Compound, Space group, Case, Functional, Remark, Electron band mass [mₑ], measured
MgCdZn4Se6, P3m1, -, HSE, -, 0.14, -
Cd3Zn2Se2Te3, R3m, +2.25% shear strain between [1-100] and [0001], GGA-PBEsol, -, 0.06, -
Mo4Te7Se, Cm, -, rev-vdW-DF2, doubtful, 0.53, -
C2Cl4, P21/c, at 2 GPa, HSE06+D3, doubtful: two programs disagree under rev-vdW-DF2, 2.03, -
MgAlInHfO6, R3, -, MVS, -, 0.41, -
CdBe4S3Te2, Imm2, -, LAK, -, 0.61, -
RbYBiH, R3m, on the lattice of RbInBiH, HSE12s, -, 1.62, -
BiScCl6, R-3, -, r²SCAN, -, 0.76, -
2H-silicon, -, shear strain of +2.25% between the [11-20] and [0001] directions, sX-LDA, doubtful, 0.26, unstrained Si (phase not stated): electron mass 0.19 m_e (smallest effective mass)
Mg2SbP3, Cmc21, -, PBEsol+D3(BJ), -, 0.39, -
CaMnO3 (calcium manganite), Cmcm, -, vdW-DF2, doubtful, 1.64, -
CuInW2O8, C2/c, -, GGA-PBEsol, doubtful, 1.36, -
LuScTa2O8, P2, -, LAK, doubtful, 1.83, -
montroydite (mercury(II) oxide), -, "under biaxial strain of -2.4% in the (010) plane, other dimensions fixed", LMBJ, -, 1.60, -
B3P2As, Pmm2, -, TASK, -, 0.29, -
YSc4GaN6, P3m1, -, r²SCAN, -, 0.32, -
AgCu7O4, C2/m, -, r²SCAN, -, 2.14, -
Mg2CuGaSe4, Aem2, -, AK13, -, 0.39, -
C13H9BrN2O2S, P21/c, -, r²SCAN+D3(BJ)-ATM, -, 7.21, -
BaSiF6 (barium fluorosilicate), R-3, -, SCAN, -, 0.59, -
In6WO12, R-3, shear strain of +3.6% between the [1-100] and [0001] directions, GGA-PBEsol, -, 0.24, -
C6H8P2, P21/c, -, rVV10, doubtful, 0.46, -
CsHgGaF6, P312, -, GGA-PBEsol, -, 0.76, -
PbSnO3 (lead metastannate), R-3, 10 GPa, HSE, -, 0.61, -